We ran LDA on YTi$_2$S$_4$I [P4/mmm] (-1% biaxial strain in the (001) plane) and found that its calculated bandgap energy is 0.00 eV.
When ordered In$_{0.75}$Ga$_{0.25}$P$_{0.25}$Sb$_{0.75}$ [Pm] is calculated with HSE12s, the calculated bandgap energy is 0.31 eV.
We ran PBEsol0 on C14H12Br4 [P-1] and found that its calculated bandgap energy is 4.08 eV.
We ran HSE06 on Al5Sb4As [R-3m] and found that its calculated bandgap energy is 0.00 eV.
In the lab, Si0.5Ge0.5 (alloy, amorphous) shows an optical gap of 1.43 eV (film, hydrogenated a-Si,Ge:H, about 50 at.% Ge, magnetron sputtered, Tauc plot). When zinc blende Si$_{0.5}$Ge$_{0.5}$ is calculated with r²SCAN, the calculated bandgap energy is 0.77 eV.
We ran r²SCAN on ordered In$_{0.5}$Ga$_{0.5}$Sb$_{0.5}$As$_{0.5}$ [Pm] and found that its calculated bandgap energy is 0.00 eV.
When Ag$_2$CuSbSe$_4$ [Pmm2] is calculated with HSE06, the calculated bandgap energy is 0.00 eV.
In experiments on ZnTe (F-43m), the band gap is 2.26 eV (298 K). We ran GW (G0W0@PBEsol) on rock salt ZnTe [Fm$\bar{3}$m] and found that its calculated bandgap energy is 0.00 eV.
When TiGe$_2$O$_6$ [P$\bar{3}$1m] (on the lattice of ZrGe2O6) is calculated with HSE06, the calculated bandgap energy is 3.43 eV.
We ran PBEsol on PtNi7Ge4 [P-3m1] and found that its calculated bandgap energy is 0.00 eV.
We ran HSE06 on In3Ga2As3Sb2 [Imm2] and found that its calculated bandgap energy is 0.20 eV.
When NiSiS [Pca2$_1$] is calculated with HSE06, the calculated bandgap energy is 0.81 eV.
When Sr$_2$GeS$_3$ [C2/c] (on the lattice of Sr2SnS3) is calculated with r²SCAN, the calculated bandgap energy is 2.73 eV.
We ran HSEsol on Ge$_3$Cl$_4$Br$_2$ [P$\bar{3}$m1] (on the lattice of Sn3Cl4Br2) and found that its calculated bandgap energy is 2.82 eV.
When Ti$_2$CoPd$_2$Si$_4$ [P$\bar{3}$m1] is calculated with HSE06, the calculated bandgap energy is 0.00 eV.
We ran HSEsol on ordered Ba$_{0.5}$Sr$_{0.5}$AgSb [P$\bar{3}$m1] and found that its calculated bandgap energy is 0.44 eV.
We ran HSE06 on Hg$_3$Zn$_3$S$_2$Se$_4$ [P3m1] and found that its calculated bandgap energy is 0.72 eV.
When Mo$_3$NbCN$_3$ [Amm2] (on the lattice of Zr3NbCN3) is calculated with PBEsol, the calculated bandgap energy is 0.00 eV.
When C28H12F4N4O2S2 [P-1] (at 3 GPa) is calculated with rVV10, the calculated bandgap energy is 0.26 eV.
We ran PBEsol on Nb$_8$Al [I4/mmm] (on the lattice of Nb8In) and found that its calculated bandgap energy is 0.00 eV.
We ran SCAN on Ti$_6$In$_2$O [P$\bar{3}$m1] (started as P-3m1) and found that its calculated bandgap energy is 0.00 eV.
When Ca$_2$MgZnN [P4/mmm] is calculated with optB86b-vdW, the calculated bandgap energy is 0.00 eV.
We ran HSE06 on InAl3Se2Te4 [Imm2] (on the lattice of InSb3Se2Te4) and found that its calculated bandgap energy is 0.00 eV.
When Ta$_3$Co$_5$ [Cmmm] (at 16 GPa) is calculated with HSE06, the calculated bandgap energy is 0.00 eV.